HSE predicts that Cu₂BeSiTe₄ (I-4) has a calculated E_g (direct) of 1.71 eV and a calculated E_g (with SOC) of 1.16 eV.

HSE predicts that La₃ZnAlS₇ (P6₃) has a calculated E_g (direct) of 3.50 eV, a calculated E_g (with SOC) of 3.27 eV, a ρ_calc of 4.37 g/cm3 and an energy relative to competing phases of 19 meV/atom.